According to PBEsol on r²SCAN geometries, an interstitial W atom in amorphous hydrogenated silicon carbonitride, a-SiCN:H, containing 21 at.% H (+3 charge state, Fermi level at the middle of the gap, averaged over supercells using the most stable site in each) (remark: not checked against measurements; the glass is a bond-switching model; the guest binds to a flaw of the glass in some cells; the glass settled further in some cells) has an incorporation energy with respect to bulk W of 4.63 eV and a solution energy referenced to the isolated W atom of -4.51 eV.
According to RPBE on r²SCAN geometries, magnesium interstitial in amorphous Cu50Zr50 (relaxed from the largest voids, site-averaged) (remark: not checked against measurements; a learned potential made the glass) has an incorporation energy with respect to bulk Mg of 0.76 eV and an insertion energy at the transition state of the easiest hop, with respect to bulk Mg of 1.40 eV.
At the PBEsol on r²SCAN geometries level, Mo on Al's site in NbAl3 (I4/mmm) (the lowest of the inequivalent sites, rich limits set by the pure elements or spontaneous vacancies, ignoring other compounds) (remark: not checked against measurements) shows a solution energy of Mo under Nb-rich conditions, relative to bulk Mo of 1.49 eV and a solution energy of Mo under Al-rich conditions, relative to bulk Mo of 2.05 eV.
At the r2SCAN level, an Ag interstitial (Ag_i) in iridium oxide (P4_2/mnm) (remark: not checked against measurements) shows a heat of solution of Ag from bulk silver of 5.77 eV.
At the RPBE on r²SCAN geometries level, a substitutional Sc impurity at the vanadium site (Sc_V) in vanadium nitride (P-6m2) (remark: not checked against measurements) shows a heat of solution of scandium (references: bulk Sc and bulk V) of 1.07 eV.
According to optB86b-vdW on r²SCAN geometries, K on Au's site in AuAl2 (Fm-3m) (rich limits set by the pure elements or spontaneous vacancies, ignoring other compounds) (remark: not checked against measurements) has a solution energy of K under Au-rich conditions, relative to bulk K of 5.17 eV and a solution energy of K under Al-rich conditions, relative to bulk K of 3.84 eV.
According to r2SCAN, palladium interstitial in amorphous W4N (relaxed from the largest voids, site-averaged) (remark: not checked against measurements; a learned potential made the glass; an estimate, as the glass settled further at some sites) has an incorporation energy with respect to bulk Pd of 0.86 eV.
At the r2SCAN level, the bound C–vacancy pair, with the vacancy on the Si site, in tantalum disilicide (P6_222) (C adjacent to 5 Si and 5 Ta, including the cost of creating the vacancy, diamond as C source, elemental reservoir for the removed Si) (remark: not checked against measurements) shows a dissolution energy neglecting zero-point vibrations of 3.41 eV.
According to HSE06 on r²SCAN geometries, an extra Ca atom in amorphous Zn2SiO4 (charge +2, Fermi level at mid-gap, mean over cells' lowest sites) (remark: not checked against measurements; a learned potential made the glass) has a solution energy referenced to the isolated Ca atom of -7.41 eV.
According to PBEsol on r²SCAN geometries, In on Zr's site in ZrB2 (P6/mmm) (rich limits set by the pure elements or spontaneous vacancies, ignoring other compounds) (remark: not checked against measurements; may not be converged with the cell's size) has a solution energy of In under Zr-rich conditions, relative to bulk In of 5.72 eV and a solution energy of In under B-rich conditions, relative to bulk In of 2.48 eV.
According to r²SCAN on r²SCAN+rVV10 geometries, one Cl2 molecule in non-crystalline GeSe2 (lowest-energy solute site in one amorphous cell, centred 2.97 Å from the nearest atom of the solute-free host, minimum solute–host separation r(Cl–Se) = 2.90 Å) (remark: not checked against measurements; a learned potential made the glass; for the intact gas, which may also react with the glass) has a gas insertion energy E_ins (w.r.t. the free gas, negative for binding) of 0.13 eV.
According to r²SCAN+rVV10 on rescaled r²SCAN geometries, interstitial Br in TaN (P-6m2) (most stable site, Br takes a site of N and pushes that atom out, Br next to 6 N and 6 Ta, host N displaced off the lattice sites, Br taken from HBr with release of H2) (remark: not checked against measurements; the small cell strains the interstitial, raising its energy) has a dissolution energy neglecting zero-point vibrations of 12.23 eV and a solution energy including r2SCAN zero-point energy of 12.26 eV.